DFT results

r2SCAN predicts that rhombohedral Bi2O6SrZr [R3] has a main component Vzz of the EFG tensor at Sr of 7.32 ×10²¹ V/m², an asymmetry parameter η of the Sr EFG tensor of 0.00, a Sr quadrupolar coupling magnitude of 54.0 MHz, a frequency of the uppermost Sr NQR line of 9.00 MHz, a main component Vzz of the EFG tensor at Zr of 6.78 ×10²¹ V/m² and an asymmetry parameter η of the Zr EFG tensor of 0.00.
r2SCAN+rVV10 predicts that Cs2Tl2Sb [C2/c] has a main component Vzz of the EFG tensor at Sb of 14.8 ×10²¹ V/m², an asymmetry parameter η of the Sb EFG tensor of 0.94, a Sb quadrupolar coupling magnitude of 194 MHz and a frequency of the uppermost Sb NQR line of 51.9 MHz.
r2SCAN predicts that Ba7RhAu4 [Cm] has a main component Vzz of the EFG tensor at Rh of -2.74 ×10²¹ V/m² and an asymmetry parameter η of the Rh EFG tensor of 0.95.
r2SCAN predicts that hexagonal Si2Ta has a main component Vzz of the EFG tensor at Ta of 7.00 ×10²¹ V/m², an asymmetry parameter η of the Ta EFG tensor of 0.78, a Ta quadrupolar coupling magnitude of 536 MHz, a frequency of the uppermost Ta NQR line of 107 MHz, a main component Vzz of the EFG tensor at Si of -2.67 ×10²¹ V/m² and an asymmetry parameter η of the Si EFG tensor of 0.49.